With HSE06 hybrid DFT, we obtain for Ga-substituted wurtzite Al0.67Sc0.33N (50% cation-site substitution) (stress-free, one quasi-random Ga24Sc16Al8N48 cell) (remark: the same calculation in r2SCAN+rVV10 missed its lab check) a high-frequency dielectric constant perpendicular to the c axis of 5.20 and an ε_zz^∞ (z ∥ c) of 5.37.
Calculations on an H atom (neighbours In at 1.79 Å (which has 4 O), In at 2.39 Å (5 O); nearest O at 2.62 and 2.63 Å) at an O vacancy holding one H (charge +1; as H on metal; the missing O was bonded to 4 In; nearest metals In at 2.0 Å, In at 2.3 Å, In at 2.6 Å, In at 2.6 Å and In at 3.5 Å) in amorphous In-Ga-Zn oxide (In:Ga:Zn = 4:1:1) with HSE06 on r²SCAN geometries (remark: such values missed their lab check, which had only other elements; a learned potential made the glass) yield a ²H quadrupole coupling constant C_Q of 0.055 MHz and a η (EFG) of 0.10.
With r²SCAN+rVV10, we obtain for one Mn atom on free-standing graphene with a four-atom hole (one C and its three neighbours) (where it lands) a Bader partial charge of manganese of 1.22 e, a site-projected moment of Mn (Hirshfeld scheme) of 3.68 μB, a N↑ − N↓ of 3 μB and a d_min(Mn–C) of 1.89 Å.
Calculations on breakdown of HCOOH already adsorbed on molybdenum (321) into HCO* and OH* with rev-vdW-DF2 (remark: this method missed its lab check) yield a reaction barrier measured from the adsorbed reactant of 0.24 eV and an E_TS relative to the gas-phase reactant of -1.52 eV.
With transition-state theory on rev-vdW-DF2//r²SCAN+rVV10, we obtain for the reaction C5H9O2* + H* → tBuCOOH at a full inhibitor layer of pivalic acid (bound by tBuCOOH + OH* → C5H9O2* + H2O; 2.8 per nm²) on amorphous SiO2 surface with an OH density of 4.1 nm⁻² (1.45 nm² cell) (remark: r2SCAN+rVV10 missed its lab check on layers' densities and losses; one patch of a glass that a learned potential made; the slab has a lower form; with estimated vibrations) an E_A (Arrhenius) for volatile product desorption at 250 °C of 0.65 eV and a log10 k_des (k_des in s⁻¹) for the gaseous product at 250 °C of 10.6.
With DD-PBE0, we obtain for low-density amorphous InGaZnO4 (mass density 4.75 g/cm³) containing an O_i defect (at a site where it rests at charge 0 as a peroxide ion, with O bonded to Zn at 1.96 Å, Ga at 2.13 Å, and O bonded to Zn at 2.02 Å, In at 2.16 Å) (remark: a learned potential made the glass; not checked against measurements, and a related check on crystals missed; one site in one model) a trap depth E_c − E_t (0/2-) of 1.55 eV and a trap level E_t − E_v (0/2-) of 2.71 eV.
Calculations on NbIr3 (Pm-3m) (r2SCAN structure) with HSE06 hybrid DFT yield a ballistic-limit conductance per cross-sectional area, current crossing the (001) plane of 0.541 ×10¹⁵ S/m², a ballistic-limit conductance per cross-sectional area, current crossing the (110) plane of 0.516 ×10¹⁵ S/m² and a ballistic-limit conductance per cross-sectional area, current crossing the (111) plane of 0.526 ×10¹⁵ S/m².
Calculations on Te incorporated on the O sublattice in baddeleyite (zirconium(IV) oxide) (on the O site with 4 Zr neighbours at a mean 2.21 Å, net spin 1 μB at charge +3 and 0 μB at charge +2, in a metastable form at charge +2) with DD-r²SCAN (remark: it has rearranged away from the named sites; one charge is never the lowest (negative U)) yield a mass-weighted displacement ΔQ between charge states +3 and +2 of 3.33 amu^½ Å and a maximum ionic displacement between the +3 and +2 charge states of 0.27 Å.
Calculations on an O atom (bonded to 2 In and 2 Zn; 2.49 Å from the defect) at an O vacancy holding two H (charge 0; as two H on metals; the missing O was bonded to 2 In and 2 Zn; nearest metals Zn at 1.9 Å, In at 2.1 Å, In at 2.2 Å, Zn at 3.0 Å and Zn at 3.3 Å) in a-InZnO (In:Zn = 1:2) with r2SCAN meta-GGA (remark: not checked against measurements; a learned potential made the glass; with the core hole its sign may differ) yield an initial-state ΔBE(O 1s) vs. the O mean in the defect-free film of -0.14 eV and an O 1s binding energy shift in the initial-state approximation, relative to the same atom without the defect of -0.08 eV.
Calculations on [La(C2H3O2)(H2O)8]²⁺(aq) (tricapped trigonal prismatic, singlet, ligand bound by 1 carboxyl O; ligand, in any protonation state: acetate) with ωB97M-V/SMD//B3LYP-D4 with 12 explicit outer waters yield a total outer-water charge (IAO) of 0.43 e.
Calculations on solid Fe(C8H18N)2 (C8H18N has SMILES CC(C)(C)[N-]C(C)(C)C) (molecular crystal, space group P212121, 4 formula units per primitive cell) with r²SCAN+rVV10//rev-vdW-DF2 (remark: the same calculation in rev-vdW-DF2 missed its lab check on differences between like compounds; the crystal's structure is less sure, from a coarse mesh) yield a static sublimation energy without vibrational contributions of 134.7 kJ mol⁻¹ and a heat of sublimation at 298 K (approximated as static energy − 2RT) of 129.7 kJ mol⁻¹.
With rev-vdW-DF2, we obtain for Al(CH3)3Cl* on Al-terminated θ-CuAl2(001) (remark: some starts fell apart, so it may be short-lived) a net atoms-in-molecules (AIM) charge of the adsorbate of -0.91 e, a work function shift on adsorption at 1 adsorbate per 1.46 nm² of 0.34 eV and an ω_max of the adsorbate (harmonic) of 3066 cm⁻¹.
With DD-r²SCAN, we obtain for the vacancy–Y complex (V_Al–Y_Al) in wurtzite aluminium nitride (net spin 3 μB at charge 0 and 2 μB at charge -1) (remark: the spin is unsure) a mass-weighted displacement ΔQ between charge states 0 and -1 of 1.22 amu^½ Å and a maximum ionic displacement between the 0 and -1 charge states of 0.12 Å.
Calculations on the reaction O-H* + WF6 → O-WF5* + HF at a full inhibitor layer of bis(dimethylamino)dimethylsilane (bound by SiMe2(NMe2)2 + H* → SiC4H12N* + C2H7N; 1.8 per nm²) on amorphous Al2O3 surface with an OH density of 7.2 nm⁻² (1.11 nm² cell) with r²SCAN+rVV10 (remark: one patch of a glass that a learned potential made; the slab has a lower form) yield a Bader charge on the reacting O atom in the transition state of -1.25 e, a Bader charge on the reacting H atom in the transition state of 0.68 e, a Bader charge on the reacting W atom in the transition state of 3.39 e and a Bader charge on the reacting F atom in the transition state of -0.70 e.
With r²SCAN+rVV10, we obtain for the reaction [C4H9O3P]H* + Hf(NEtMe)4 → [C4H9O3P]Hf(NEtMe)3* + HNEtMe (Hf(NEtMe)4 = tetrakis(ethylmethylamido)hafnium) at a full inhibitor layer of butylphosphonic acid (bound by BuPO3H2 + OH* → PC4H10O3* + H2O; 3.3 per nm²), less one molecule per cell, on amorphous HfO2 surface with an OH density of 6.7 nm⁻² (1.19 nm² cell) (remark: not checked against measurements; an unconfirmed saddle; one patch of a glass that a learned potential made) a ΔE_TS (vs. separated reactants) of -0.71 eV and an activation barrier from the adsorbed state of 0.61 eV.
Calculations on the InH3⁻ + CO⁺ ion-pair channel of gas-phase InH3(CO) under electron impact with ωB97M-V//ωB97X-D3(BJ) (remark: not checked against measurements) yield a thermodynamic threshold energy at 0 K of 13.92 eV.
With HSE06 hybrid DFT, we obtain for a Ga dangling bond (backed by three N) near the interface of Si3N4 on the polar faces of GaN (0.6 Å into the GaN from interface 1, the Ga face, (0001), of GaN against Si3N4, total charge 0, reaction: Ga-H + HF → Ga-F + H2) (remark: one path at one site in one model; the start is hardly a minimum; not checked against measurements) an energy of the reaction's starting structure, taking the isolated uncharged passivated site plus HF in vacuum as zero of 1.82 eV.
With PBE0-D3(BJ)//ωB97X-D3(BJ), we obtain for the gas-phase dissociative ionization e⁻ + Ru(CO)3(tBu-dad) → Ru(CO)3 + tBu-dad⁺ + 2 e⁻ (tBu-dad: 1,4-di-tert-butyl-1,4-diazabutadiene) (remark: not checked against measurements) a thermodynamic threshold energy at 0 K of 10.87 eV.
Calculations on dissociative electron attachment to gas-phase PbCl4 yielding Cl⁻ and PbCl3 with B2GP-PLYP-D3(BJ)//ωB97X-D3(BJ) (remark: not checked against measurements) yield a thermodynamic threshold energy at 0 K of -1.06 eV.
With scalar-relativistic MP2, we obtain for a free pair of neutral niobium and tantalum atoms (lowest electronic state found, relative to the separate atoms) (remark: not checked against measurements; lacks spin-orbit coupling, which matters here; far from CCSD(T), as second order isn't enough) a potential energy of interaction with the atoms 1.4 Å apart of 20.76 eV, a potential energy of interaction with the atoms 1.5 Å apart of 8.474 eV, a potential energy of interaction with the atoms 1.6 Å apart of 0.985 eV and a potential energy of interaction with the atoms 1.8 Å apart of -5.867 eV.
With DFT (PBEsol), we obtain for a 3-atom Ir cluster on Si(111), with one CH3 on each top Si atom (lowest form found, unreacted with the surface) (remark: the same calculation in r2SCAN+rVV10 missed its lab check; may include a change of the surface itself; an atom lies within the surface; includes the cost of raising sunken adatoms to the surface; rests on an intact structure that is metastable against reacting with the surface) an energy gain per atom on clustering of isolated adatoms (positive if clustering is favourable) of -0.94 eV and a dissociation energy for loss of one atom as an isolated adatom of 0.69 eV.
Calculations on free-standing 2H-WS2 ML with Cr at one W site and an H atom adsorbed beside it with rev-vdW-DF2 (remark: such values missed their lab check) yield a trap level E_t − E_v (+/0) of 0.39 eV, a donor ionization energy (+/0) of 1.47 eV, a defect level ε(+1/0) with respect to the vacuum level of -5.54 eV, an acceptor ionization energy (0/-) of 1.83 eV, a trap depth E_c − E_t (0/-) of 0.03 eV and a defect level ε(0/-1) with respect to the vacuum level of -4.09 eV.
Calculations on the reaction Ru(chd)(CO)3* → Ru(chd)(CO)2* + CO* on Ru(10-15) (chd: 1,3-cyclohexadiene) with optB88-vdW//rev-vdW-DF2 (remark: the same calculation in rev-vdW-DF2 missed its lab check; it probably has a faster way to split) yield a reaction barrier measured from the adsorbed reactant of 0.08 eV and an E_TS relative to the gas-phase reactant of -3.72 eV.
With rev-vdW-DF2//r²SCAN+rVV10, we obtain for the reaction Zn* + 2 F* + 2 N2H4(g) → Zn vacancy + ZnF2(N2H4)2(g) at a top Zn atom (originally bonded to 4 F and 1 O) on fluorinated wurtzite ZnO(10-10), with 11.9 F per nm² (1.34 nm² cell) (remark: not checked against measurements; the surface is metastable, as it has a lower form) an overall reaction energy, normalised to the number of atoms removed of 0.30 eV.
With ωB97X-D3(BJ), we obtain for gaseous BH2(NMe3)⁺ (singlet, cation of: dihydrido(trimethylamine)boron) a ZPE correction of 3.977 eV.
Calculations on dissociation of adsorbed N2 into 2 adsorbed N atoms on Rh(111) at an O precoverage of 9.9 nm⁻² (1.01 nm² cell) with RPBE//rev-vdW-DF2 (remark: the layer rearranges into a higher form than its reference, and a lower one may exist; the barrier may be too high, as the path starts above the reactants' lowest state; the search may have missed a lower arrangement of the layer) yield an E_a,rev (from separately adsorbed products) of 1.43 eV.
Calculations on the gas-phase dissociative electron attachment e⁻ + MoO(NH2)2 → MoO(NH2) + NH2⁻ with B2GP-PLYP-D3(BJ)//ωB97X-D3(BJ) (remark: not checked against measurements; a ground state's spin is unsure) yield a thermodynamic threshold energy at 0 K of 3.08 eV.
With DFT (PBEsol), we obtain for the fcc Cu(111) / Nb-terminated A15 Nb3Al(001) junction (listed from the bottom up, matched at 15:3 surface cells, strained by up to 1.7%, each crystal's close-packed rows turned from the last one's by 16°) (remark: the same calculation in r2SCAN missed its lab check; an idealized interface) a W_ad (Nb3Al on Cu) of 3.55 J m⁻².
With ωB97M-V//ωB97X-D3(BJ), we obtain for gas-phase ion-pair production with cation rearrangement (e⁻ + MoO2HCl → Mo(O)HCl⁺ + O⁻ + e⁻) (remark: not checked against measurements; unsure, as CCSD(T) disagrees) a thermodynamic threshold energy at 0 K of 13.03 eV.
With LC-ωPBE-D3(BJ)/SMD//B3LYP-D4, we obtain for the aqueous cleavage of the Si-O bond of SiF3-OSi(OH)3 (a cluster model of SiO2) by H2PO4⁻ (3 further explicit waters, etchant at 1 mol/L, associative path) (remark: this method missed its lab check) a Gibbs free energy change from the separated reactants to the fourth intermediate (an adduct) at 25 °C of -11.6 kJ mol⁻¹, a G(TS5, Si–O cleavage) − G(separated reactants) at 25 °C of 5.2 kJ mol⁻¹ and a ΔG of the product complex vs. separated reactants (25 °C) of -23.1 kJ mol⁻¹.
With r²SCAN ΔSCF on r²SCAN+rVV10 geometries, we obtain for a Ti atom (in Cl2HOTi; bonded to O and 2 Cl, and to 2 O of the surface) of the adsorbed product of the step O-TiCl3* + H2O → O-TiCl2(OH)* + HCl (earlier: TiCl4 binds at O-H and loses Cl as HCl) on hydroxylated anatase TiO2(001) surface (4.7 terminal OH/nm²) (coverage 0.78 per nm²) (remark: its lab check passed, but had no case like this; the real surface's full reconstruction is left out; its calibration, in a metal, may not carry over; the product may have lower forms; less sure, as electrons probably drifted into a level that the hole pulls down; less sure for a transition metal in a compound) an E_B(Ti 2p3/2) (adsorbate-free surface E_vac = 0, calibrated to one experimental line) of 463.49 eV.
Calculations on the initial uptake of methoxo(methyl)bis(methylcyclopentadienyl)hafnium after the inhibitor butanal (100 Pa; a layer with a one-molecule gap in each cell wherever it stays) on bare W(110) versus amorphous SiO2 with 4.1 OH per nm² (precursor at 10 Pa) with transition-state theory on r²SCAN+rVV10 (no better than guessing on published processes) (remark: this method missed its lab check on sticking probabilities; first steps on ideal surfaces, not a film's selectivity; one patch of a glass that a learned potential made; the reference surface relaxed to a lower form; the slab has a lower form; this approach missed its lab check on selectivity; uptake on W(110) may be too high) yield a log10 of the uptake rate ratio of W(110) to SiO2 at 150 °C of -7.0, a log10 of the uptake rate ratio of W(110) to SiO2 at 250 °C of -6.5 and a log10 of the uptake rate ratio of W(110) to SiO2 at 350 °C of -5.5.